{"formula": "B3 Ru7", "sg": "P6₃mc", "xc": "r2SCAN", "root mean square atomic displacement (Ru, ∥ c, 298 K) [Å]": 0.060, "u_rms,⊥c(Ru, 298 K) [Å]": 0.060, "root mean square atomic displacement (B, ∥ c, 298 K) [Å]": 0.082, "u_rms,⊥c(B, 298 K) [Å]": 0.074}
{"formula": "Ba2 Ca1 Cu3 F14", "sg": "C2/c", "xc": "r2SCAN", "Cu a-axis RMS displacement at 298 K [Å]": 0.088, "u_rms(Cu) along b at 298 K [Å]": 0.080, "root mean square atomic displacement (Cu, ∥ c, 298 K) [Å]": 0.081, "F a-axis RMS displacement at 298 K [Å]": 0.116, "u_rms(F) along b at 298 K [Å]": 0.113, "root mean square atomic displacement (F, ∥ c, 298 K) [Å]": 0.117}
{"formula": "MgSn2O3", "sg": "Pnma", "xc": "r2SCAN", "O a-axis RMS displacement at 298 K [Å]": 0.098, "u_rms(O) along b at 298 K [Å]": 0.087, "root mean square atomic displacement (O, ∥ c, 298 K) [Å]": 0.095}
{"formula": "Br2 Mn1", "sg": "P-3m1", "xc": "r²SCAN+U+rVV10", "root mean square atomic displacement (Mn, ∥ c, 298 K) [Å]": 0.164, "u_rms,⊥c(Mn, 298 K) [Å]": 0.118, "root mean square atomic displacement (Br, ∥ c, 298 K) [Å]": 0.136, "u_rms,⊥c(Br, 298 K) [Å]": 0.124}